formula & system & method & remark & standard redox potential (vs. SHE) [V] \\
\hline
the aqueous half-reaction [CrF4(H2O)2]⁻ + e⁻ ⇌ [CrF4]²⁻ + 2 H2O & - & ωB97M-V/C-PCM//B3LYP-D4 with no outer waters and a literature proton hydration energy & the same calculation in ωB97M-V/SMD missed its lab check & -1.13 \\
the aqueous half-reaction [Cu(C3H6NO2)(H2O)3]⁺ + e⁻ ⇌ [Cu(C3H6NO2)(H2O)] + 2 H2O & ligand, in any protonation state: L-alaninate & PBE0-D3(BJ)/SMD//B3LYP-D4 with 12 explicit outer waters & the method's mean absolute error on like measurements is 0.19 V & 0.12 \\
aqueous half-reaction [Ir(OH)6]²⁻ + H⁺ + e⁻ ⇌ [Ir(OH)5(H2O)]²⁻ & - & PBE0-D3(BJ)/SMD//B3LYP-D4 with no outer waters & the same calculation in ωB97M-V/SMD missed its lab check; the method's mean absolute error on like measurements is 0.38 V & -0.04 \\
aqueous half-reaction [SbOF2(OH)3]²⁻ + 2 H⁺ + 2 e⁻ ⇌ [SbF2(OH)3]²⁻ + H2O & - & DLPNO-CCSD(T)/CBS//B3LYP-D4 plus ωB97M-V/SMD solvation with no outer waters & the same calculation in ωB97M-V/SMD missed its lab check; the method's mean absolute error on like measurements is 0.29 V & 0.32 \\
aqueous half-reaction [MoO2F3(OH)]²⁻ + H⁺ + e⁻ ⇌ [MoOF3(OH)2]²⁻ & - & ωB97M-V/C-PCM//B3LYP-D4 with no outer waters & the same calculation in ωB97M-V/SMD missed its lab check & 0.27 \\
aqueous half-reaction [MoOF3(OH)(H2O)]⁻ + e⁻ ⇌ [MoF3(OH)3]²⁻ & - & LC-ωPBE-D3(BJ)/SMD//B3LYP-D4 with no outer waters and a literature proton hydration energy & the same calculation in ωB97M-V/SMD missed its lab check; the method's mean absolute error on like measurements is 0.44 V; a species may have a lower form & -0.99 \\
aqueous half-reaction [Cu(C2H2O2S)(H2O)3] + e⁻ ⇌ [Cu(C2H2O2S)(H2O)2]⁻ + H2O & ligand, in any protonation state: thioglycolate & LC-ωPBE-D3(BJ)/SMD//B3LYP-D4 with no outer waters and a literature proton hydration energy & the same calculation in ωB97M-V/SMD missed its lab check; the method's mean absolute error on like measurements is 0.44 V & 0.04 \\
aqueous half-reaction [RuOF5]⁻ + 2 H⁺ + 2 e⁻ ⇌ [RuF5(H2O)]⁻ & - & LC-ωPBE-D3(BJ)/SMD//B3LYP-D4 with no outer waters & the same calculation in ωB97M-V/SMD missed its lab check; the method's mean absolute error on like measurements is 0.44 V; a closed shell was kept, though an open one is lower & 1.93 \\
the aqueous half-reaction [Cu(OH)3(H2O)2]⁻ + H⁺ + e⁻ ⇌ [Cu(OH)2]⁻ + 3 H2O & - & ωB97M-V/SMD//B3LYP-D4 with 12 explicit outer waters & the method's mean absolute error on like measurements is 0.19 V & 0.55 \\
aqueous half-reaction [PtCl3(OH)(H2O)2] + 2 e⁻ ⇌ [PtCl3(OH)]²⁻ + 2 H2O & - & ωB97M-V/SMD//B3LYP-D4 with 12 explicit outer waters plus a DLPNO-CCSD(T) correction found without them & the method's mean absolute error on like measurements is 0.09 V & 0.75 \\
aqueous half-reaction [RuO2F(OH)(H2O)] + H2O + 2 e⁻ ⇌ [RuF(OH)5]²⁻ & - & PBE0-D3(BJ)/SMD//B3LYP-D4 with 12 explicit outer waters & the method's mean absolute error on like measurements is 0.19 V; a species may have a lower form & 0.83 \\
the aqueous half-reaction [VOCl(OH)(H2O)3]⁺ + e⁻ ⇌ [VOCl(OH)(H2O)2] + H2O & - & LC-ωPBE-D3(BJ)/SMD//B3LYP-D4 with no outer waters and a literature proton hydration energy & the same calculation in ωB97M-V/SMD missed its lab check; the method's mean absolute error on like measurements is 0.44 V & 1.54 \\
reduction [Ge(OH)5]⁻ + 2 H⁺ + 2 e⁻ → [Ge(OH)3]⁻ + 2 H2O in aqueous solution & - & PBE0-D3(BJ)/SMD//B3LYP-D4 with no outer waters & the same calculation in ωB97M-V/SMD missed its lab check; the method's mean absolute error on like measurements is 0.38 V & -0.11 \\
cathodic half-reaction converting [Ti(OH)3(H2O)3]⁺ to neutral [Ti(OH)3(H2O)3] in aqueous media & - & r²SCAN-D4/SMD//B3LYP-D4 with no outer waters and a literature proton hydration energy & the same calculation in ωB97M-V/SMD missed its lab check; the method's mean absolute error on like measurements is 0.26 V & -1.22 \\
aqueous half-reaction [CoF4(H2O)2]⁻ + e⁻ ⇌ [CoF4]²⁻ + 2 H2O & - & ωB97M-V/C-PCM//B3LYP-D4 with no outer waters and a literature proton hydration energy & the same calculation in ωB97M-V/SMD missed its lab check & 1.40 \\
aqueous half-reaction [CrO3F2]²⁻ + H2O + 3 H⁺ + 3 e⁻ ⇌ [CrF2(OH)3(H2O)]²⁻ & - & LC-ωPBE-D3(BJ)/SMD//B3LYP-D4 with no outer waters & the same calculation in ωB97M-V/SMD missed its lab check; the method's mean absolute error on like measurements is 0.44 V & 1.34 \\
aqueous half-reaction [FeCl(H2O)5]²⁺ + e⁻ ⇌ [FeCl(H2O)5]⁺ & - & r²SCAN-D4/SMD//B3LYP-D4 with 12 explicit outer waters & the method's mean absolute error on like measurements is 0.30 V & 0.27 \\
the aqueous half-reaction [Pd(OH)2(H2O)4]²⁺ + 2 e⁻ ⇌ [Pd(OH)2(H2O)2] + 2 H2O & - & ωB97M-V/SMD//B3LYP-D4 with 12 explicit outer waters & the method's mean absolute error on like measurements is 0.19 V; a structure keeps a stray imaginary mode & 1.50 \\
aqueous half-reaction [VO2Cl(OH)]⁻ + H2O + e⁻ ⇌ [VOCl(OH)3]²⁻ & - & ωB97M-V/SMD//B3LYP-D4 with 12 explicit outer waters & the method's mean absolute error on like measurements is 0.19 V & 0.28 \\
the aqueous half-reaction [Cu(H3SiO4)(H2O)5]⁺ + e⁻ ⇌ [Cu(H3SiO4)(H2O)] + 4 H2O & ligand, in any protonation state: silicate & ωB97M-V/C-PCM//B3LYP-D4 with no outer waters and a literature proton hydration energy & the same calculation in ωB97M-V/SMD missed its lab check & 0.62 \\
aqueous half-reaction [Ce(NH3)(H2O)8]⁴⁺ + e⁻ ⇌ [Ce(NH3)(H2O)8]³⁺ & - & LC-ωPBE-D3(BJ)/SMD//B3LYP-D4 with no outer waters and a literature proton hydration energy & the same calculation in ωB97M-V/SMD missed its lab check; the method's mean absolute error on like measurements is 0.44 V & 3.07 \\
the aqueous half-reaction [Cu(OH)(H2O)5]²⁺ + e⁻ ⇌ [Cu(OH)(H2O)5]⁺ & - & LC-ωPBE-D3(BJ)/SMD//B3LYP-D4 with no outer waters and a literature proton hydration energy & the same calculation in ωB97M-V/SMD missed its lab check; the method's mean absolute error on like measurements is 0.44 V; a ligand is largely a radical, so the oxidation state is only formal & 2.48 \\
aqueous half-reaction [SeO2(OH)2] + 2 e⁻ ⇌ [SeO3]²⁻ + H2O & - & ωB97M-V/C-PCM//B3LYP-D4 with no outer waters and a literature proton hydration energy & the same calculation in ωB97M-V/SMD missed its lab check & 0.53 \\
aqueous half-reaction [MoOF(OH)4]²⁻ + H⁺ + e⁻ ⇌ [MoF(OH)5]²⁻ & - & LC-ωPBE-D3(BJ)/SMD//B3LYP-D4 with no outer waters & the same calculation in ωB97M-V/SMD missed its lab check; the method's mean absolute error on like measurements is 0.44 V & -0.22 \\